Simulation summary

CsMoO<sub>3</sub>F [I-42m] was studied in r2SCAN+rVV10, where its magnetic moment per atom equals 0.0 μ_B/atom.
germanium nitride [I-43d] was studied in DD-r2SCANH with spin-orbit coupling, where its theoretical E<sub>gap</sub> equals 3.9 eV.